{"compound": "2×1-reconstructed (100) face of germanium with one hydrogen atom chemisorbed on every dimer atom", "system": "band of the Ge-Si stretch of Si bonded to three C and Ge (one mode per cell) at the reacting site after the step Ge-H* + SiMe3(NMe2) → Ge-SiMe3* + HNMe2, A_cell = 1.3 nm²", "method": "r²SCAN+rVV10", "remark": "the product may have lower forms", "harmonic frequency [1/cm]": 344, "ν̃_harm with H replaced by ²H [1/cm]": 323}
{"compound": "α-cristobalite SiO2(101) with a single-silanol density of 4.9 nm⁻²", "system": "gain peak (mostly the B-O stretch of O bonded to B and Hf) in the infrared difference spectrum (after less before, reacting groups only, field normal to the surface, 20 cm-1 line width) of the step B-O-H* + Hf(NMe2)4 → B-O-Hf(NMe2)3* + HNMe2 (earlier: BCl3 binds at O-H and loses Cl as HCl, then H2O replaces the grafted group's Cl with OH, releasing HCl (twice)), A_cell = 1.6 nm²", "method": "r²SCAN+rVV10", "remark": "such values missed their lab check in r2SCAN+rVV10; the product may have lower forms", "harmonic frequency [1/cm]": 1375}
{"compound": "otherwise H-passivated (110) surface of Si", "system": "band of the scissor of SiH2 bonded to Cl and Ge (one mode per cell) at the reacting site after the step SiH2Cl2(g) → SiH2Cl* + Cl* (at two bonded surface atoms (bare Si and bare Ge)), A_cell = 1.3 nm²", "method": "rev-vdW-DF2", "remark": "the product may have lower forms", "harmonic frequency [1/cm]": 893}
{"compound": "2H-MoS2", "space_group": "P6_3/mmc", "system": "fluorine–nitrogen complex (F(S)–N(S)), 2H polytype, at the measured lattice, charge -1, Cs symmetry, local vibrational mode: the 3rd highest of 5", "method": "HSE06", "harmonic vibrational frequency [1/cm]": 572}
{"compound": "bare (10-10) surface of GaN", "system": "gain peak (mostly the symmetric C-H stretch of CH3 bonded to Si) in the infrared difference spectrum (after less before, reacting groups only, field normal to the surface, 20 cm-1 line width) of the step SiMe3(NMe2) → SiMe3* + NMe2*, A_cell = 1.0 nm²", "method": "r²SCAN+rVV10", "remark": "the product may have lower forms", "harmonic frequency [1/cm]": 3014}
{"compound": "pristine Mo(110) slab", "system": "band of the umbrella of CH3 bonded to C (the higher in wavenumber of 2 such; 2 modes per cell) at the reacting site after the step Ru(dmbd)(CO)3 → Ru(dmbd)(CO)2* + CO* (dmbd = 2,3-dimethylbutadiene), A_cell = 1.1 nm²", "method": "PBEsol", "remark": "such values missed their lab check in r2SCAN+rVV10; the product may have lower forms", "intensity-weighted ⟨ν̃_harm⟩ [1/cm]": 1341}
{"compound": "α-SnO", "space_group": "P4/nmm", "system": "fluorine–hydrogen complex (F(O)–H(i)), charge +2, C1 symmetry, local vibrational mode: the highest of 3, mainly a stretch of O-H", "method": "PBEsol at r²SCAN's lattice", "harmonic vibrational frequency (72-site supercell, single k-point) [1/cm]": 3163}
{"compound": "pristine Ir(111) slab", "system": "band of the rock of CH3 bonded to C (mixed with the twist of CH2 bonded to C and Ir; the 3rd highest in wavenumber of 3 such; one mode per cell) at the reacting site after the step ZnEt* → Zn* + Et* (earlier: ZnEt2 dissociates at its bond to Et), A_cell = 1.0 nm²", "method": "rev-vdW-DF2", "remark": "such values missed their lab check in r2SCAN+rVV10; the product may have lower forms", "harmonic frequency [1/cm]": 888}
{"compound": "hydroxylated monoclinic HfO2(001) slab carrying 7.6 bridging OH groups per square nanometer", "system": "loss peak (mostly the O-H stretch of OH bonded to two Hf) in the infrared difference spectrum (after less before, reacting groups only, field normal to the surface, 20 cm-1 line width) of the step O-H* + O-MoO2Cl* → (O)2MoO2* + HCl (earlier: MoO2Cl2 binds at O-H and loses Cl as HCl), A_cell = 1.1 nm²", "method": "r²SCAN+rVV10", "remark": "such values missed their lab check in r2SCAN+rVV10; the product may have lower forms", "harmonic frequency [1/cm]": 3831}
{"compound": "a-InGaZnO4 with 6.9 surface OH sites per nm²", "system": "band of the bend of OH bonded to Ga and In (mixed with the bend of OH bonded to two Zn; the 4th highest in wavenumber of 4 such; 2 modes per cell) at the reacting site before the step O-SiH2(NEt2)* + H2O → O-SiH2(OH)* + HNEt2 (earlier: SiH2(NEt2)2 binds at O-H and loses NEt2 as HNEt2), A_cell = 1.2 nm²", "method": "rev-vdW-DF2", "remark": "such values missed their lab check in r2SCAN+rVV10; one small patch, and a learned potential made the glass", "intensity-weighted ⟨ν̃_harm⟩ [1/cm]": 759}
{"compound": "pristine Ru(0001) slab", "system": "band of the rock of CH3 bonded to N (the highest in wavenumber of 3 such; one mode per cell) at the reacting site after the step SiMe3* → SiMe2* + Me* (earlier: SiMe3(NMe2) dissociates at its bond to NMe2), A_cell = 1.0 nm²", "method": "rev-vdW-DF2", "remark": "such values missed their lab check in r2SCAN+rVV10; the product may have lower forms", "harmonic frequency [1/cm]": 1169}
{"compound": "bare (10-10) surface of AlN", "system": "band of the rock of CH3 bonded to N (the higher in wavenumber of 2 such; 4 modes per cell) at the reacting site after the step Hf(NMe2)4 → Hf(NMe2)3* + NMe2*, A_cell = 0.9 nm²", "method": "HSE06-D3(BJ)", "remark": "the product may have lower forms", "intensity-weighted ⟨ν̃_harm⟩ [1/cm]": 1277}